- Cd2Mg2STe3(010) slab (Cm), t_film = 4.4 Å: r2SCAN+D4 calculated smallest direct gap 2.947 eV
- FeZrBr6 (C2/m), Cr substituting for Fe, 1 in 4: HSE06 (remark: doubtful: it includes the strain energy of another functional's geometry) substitution energy 0.42 eV
- AuInLa3Mg2Pt2(010) slab (Amm2), t_film = 13.2 Å: r²SCAN mean distance to the nearest neighbour 2.870 Å, distance between the film's outermost nuclei 12.09 Å, shortest distance between two atoms 2.753 Å
- In4Rh(001) slab (P4/mmm), t_film = 12.0 Å: TASK work function 3.55 eV
- Zr3Cr8Al (P3m1), W substituting for Zr (next to 12 Cr and 4 Zr), 1 in 9: r²SCAN density of states within about 0.4 eV of the Fermi level 0.908 states/eV per atom
- In3O2Ti9 (P-3m1), Zr_Ti center (13-fold site), sublattice concentration 1/18: HSE06 density of states within about 0.4 eV of the Fermi level 0.581 states/eV per atom
- CdGe4Mg7O16 (Cmm2), short dopant–dopant distance: OFR2 (remark: doubtful: it includes the strain energy of another functional's geometry) interaction energy of the pair (negative for attraction) -0.081 eV
- GePt2SiTi2 (R3m), Hf_Ti center (site 1 of 4), x_Hf = 25%: rSCAN calculated widest gap near the Fermi level 1.166 eV, calculated gap between filled and empty levels 1.166 eV